Simulation summary

Crystal	Symmetry	Case	Method	Remark	Theoretical E_gap [eV]	experimental value
Br₂Ca₃ClP	P4/mmm	-	QSGW	-	4.01	-
Mg₃SSe₂SnTe	Cm	-	MN15	-	2.60	-
Pb₃SSe₄Sn₂	I4/mmm	(100) facet, 4.2 Å thick layer	HSE06	-	1.93	-
MgO₃Sn₂	Pmm2	2D sheet, N = 2 layers	HISS+SOC	-	2.17	-
ZrCuGa	P-6m2	(11-20) surface, 8.3 Å film	HISS	-	0.00	-
CdMg₂SSe₃Zn	Cm	-	HSE06	-	2.60	-
GdO₂	C2/m	(010) facet, 7.8 Å thick layer	HSE06	-	4.05	-
Hf8Ti4OsRu3	I4/mmm	-	r²SCAN	-	0.00	-
Rh₂Sb	Pnma	(100) facet, 5.7 Å thick layer	HSE06	-	0.00	-
PtRhScSn	I-4m2	-	HSE06	-	0.00	-
FeHfMnSi₂	I-4m2	(100) facet, 3.7 Å thick layer	HSE06	-	0.00	-
Se₃TeZr₂	C2/m	2D sheet, N = 2 layers	HSE06+D3	-	0.51	-
La3Cu2Sn2	Immm	(100) surface, 6.6 Å film	r²SCAN	-	0.00	-
HgSe₂TeZn₂	P3m1	(11-20) facet, 8.4 Å thick layer	r²SCAN	-	1.55	-
AgCl₃Sn	R-3	-	HSE06	-	3.78	-
AlNi₄Zn	C2/m	(100) facet, 3.8 Å thick layer	HSE06	-	0.00	-
Co2AlSi	-	(110) film, about 8 Å thick (on the ordered crystal's own axes), with Ga for the outermost Al	r²SCAN	-	0.00	-
AlGeP	P3m1	(11-20) facet, 3.9 Å thick layer	HSEsol	-	1.62	-
Tl2CrF6	P-3m1	(11-20) surface, 8.7 Å film	PBEsol	-	0.00	-
CHf₂N₂Nb₂	Imm2	(100) facet, 8.8 Å thick layer	HSE06	-	0.00	-
Ba₂HIO	-	film with its surfaces parallel to the (100) planes, thickness t ≈ 12 Å (ordered-cell indices), Pb substitution at the outermost Ba sites	r²SCAN	-	2.73	-
Hf₂N₄TiZr	R-3m	(11-20) facet, 4.7 Å thick layer	r²SCAN	-	0.00	-
NbTi₈	I4/mmm	(001) facet, 4.0 Å thick layer	HSE06	-	0.00	-
suredaite (PbS₃Sn)	-	(010) facet, 7.8 Å thick layer	PBEsol	-	2.13	bulk PbS3Sn (orthorhombic, Pnma): band gap = 1.05 eV
FeMnSi	P-62m	(10-10) facet, 10.9 Å thick layer	PBEsol	-	0.00	-
ScHfAu4	C2/m	(010) surface, 7.0 Å film	HSE12s	-	0.00	-
tungstic oxide (WO₃)	Cc	-	CAM-B3LYP	-	5.65	WO3 (phase not stated): band gap = 2.8 eV (indirect, approximate)
As₂GaIn	P-4m2	(100) facet, 6.2 Å thick layer	PBEsol	doubtful: the gap is so narrow that the bands may be crossed or inverted	0.14	Ga0.5In0.5As (alloy): band gap = 0.8 eV (polycrystal, 100 K, direct, n = 5e16 to 2.5e18 cm-3, photoconductivity)
InS₂Sc	-	film with its surfaces parallel to the (11-20) planes, thickness t ≈ 7 Å (ordered-cell indices), Te substitution at the outermost S sites	HSEsol	-	1.37	-
Ir6NiGa5	-	(001) film, about 13 Å thick ({110} on the underlying cubic axes)	HSE06	-	0.00	-
Fr2TeS2	Cmc21	-	HSE06	-	2.18	-
VMo3	-	(010) film, about 9 Å thick ({110} on the underlying cubic axes), with Ta for the outermost V	PBEsol	-	0.00	-